formula & theory & remark & ΔE$_{ex}$ (exchange with a surface atom) [eV] \\
\hline
isolated Ru adatom on Cu(100) with 25% Ga in the top layer & r2SCAN+rVV10 & the added element's arrangement is assumed & -1.066 \\